Simulation summary

ZrSiTe (P4/nmm), -3% uniaxial strain along [110] | PBE+D3(BJ) | lattice parameter a: 3.630 angstrom | c: 9.264 angstrom | density: 6.720 g cm⁻³ | average nearest-neighbor distance ⟨dNN⟩: 2.721 angstrom | minimum first-shell distance around Si: 2.532 angstrom | longest Si bond length in the first coordination shell: 2.788 angstrom [measured: unstrained ZrSiTe (tetragonal, P4/nmm): a = 3.697 Å, density 6.309 g/cm³ (X-ray density from lattice parameters)]
trigonal AuTlAsCl (P3m1, no. 156), at 2 GPa | rev-vdW-DF2 | lattice parameter a: 4.257 angstrom | c: 7.318 angstrom | density: 7.398 g cm⁻³ | average nearest-neighbor distance ⟨dNN⟩: 2.658 angstrom | minimum first-shell distance around Cl: 2.855 angstrom | longest Cl bond length in the first coordination shell: 2.855 angstrom
orthorhombic NaH2OCl (Cmcm, no. 63), at 4.5 GPa | PBEsol | lattice parameter a: 7.648 angstrom | unit-cell edge length b: 7.786 angstrom | c: 7.991 angstrom | density: 2.134 g cm⁻³ | average nearest-neighbor distance ⟨dNN⟩: 1.454 angstrom | minimum first-shell distance around O: 0.995 angstrom
orthorhombic WMo3 (Cmmm, no. 65) | r²SCAN | lattice parameter a: 3.159 angstrom | unit-cell edge length b: 4.474 angstrom | c: 8.930 angstrom | density: 12.41 g cm⁻³ | average nearest-neighbor distance ⟨dNN⟩: 2.733 angstrom
triclinic Fe6WO12 (P1, no. 1) | PBE+U | lattice parameter a: 5.964 angstrom | unit-cell edge length b: 5.967 angstrom | c: 5.973 angstrom
tetragonal FePd2PtNi4 (P4mm, no. 99), +0.75% uniaxial deformation along [001] | PBE | lattice parameter a: 3.739 angstrom | c: 7.365 angstrom | density: 11.27 g cm⁻³ | average nearest-neighbor distance ⟨dNN⟩: 2.548 angstrom | minimum first-shell distance around Pt: 2.583 angstrom | longest Pt bond length in the first coordination shell: 2.784 angstrom
rhombohedral PbSiSe3 (R3m, no. 160), +1.6% equibiaxial strain in (0001) | rev-vdW-DF2 | lattice parameter a: 3.722 angstrom | c: 31.12 angstrom | density: 6.301 g cm⁻³ | average nearest-neighbor distance ⟨dNN⟩: 2.645 angstrom | minimum first-shell distance around Se: 2.554 angstrom | longest Se bond length in the first coordination shell: 2.768 angstrom
Fe3CoPt3Ni5 (Pmm2), +3% biaxial strain in the (001) plane | PBEsol | lattice parameter a: 3.719 angstrom | unit-cell edge length b: 3.722 angstrom | c: 10.58 angstrom | density: 12.53 g cm⁻³ | average nearest-neighbor distance ⟨dNN⟩: 2.557 angstrom | minimum first-shell distance around Fe: 2.557 angstrom